Computed values

| Crystal | Case | Functional | Remark | Co 2p3/2 core-level binding energy relative to EF (calibrated against one experimental peak) [eV] |
|---|---|---|---|---|
| adsorbate-free CoSi2(111) cut to expose an intact Si-Co-Si sandwich layer | surface Co atom (bonded to 7 Si, and to C of the adsorbate; 0.3 Å below the adsorbate-free surface's top heavy atom) beside reacted Mo(CO)6 (split into C5MoO5 (on Co and Si) and CO (on Co)), adsorbate coverage of 0.91 per nm² | r2SCAN ΔSCF on r2SCAN+rVV10 geometries | its lab check passed, but had no case like this; its calibration, in a metal, may not carry over; other products may be lower | 779.08 |
| bare Co(0001) surface | surface Co atom (bonded to 9 Co, and to Hf of the adsorbate; 0.1 Å below the adsorbate-free surface's top heavy atom) beside the adsorbed product of the step HfCl4 → HfCl3* + Cl*, adsorbate coverage of 1.19 per nm² | PBEsol ΔSCF on r2SCAN+rVV10 geometries | its lab check passed, but had no case like this; its calibration, in a metal, may not carry over; the product may have lower forms; about the mean of a spin-split line | 778.41 |